Calculated properties

According to r2SCAN, rhombohedral Ir$_{7}$CoGe$_{8}$ (space group R3) has an enthalpy of mixing ΔH$_{mix}$ from the P213 end members CoGe and IrGe of 12.13 meV/atom.